Compound	System	Functional	Remark	Cu 2p3/2 core-level binding energy relative to E_F (calibrated against one experimental peak) [eV]	XPS chemical shift of Cu 2p3/2 from the substrate component [eV]
adsorbate-free Cu(111)	surface Cu atom (bonded to 9 Cu, and to Cl of the adsorbate; 0.1 Å above the adsorbate-free surface's top heavy atom; one of 6 alike) beside reacted InCl3 (split into ClIn (on Cu) and 2 × Cl (on Cu)), θ = 1.14 nm⁻²	PBEsol ΔSCF on r²SCAN+rVV10 geometries	its lab check passed, but had no case like this; other products may be lower	932.57	-0.24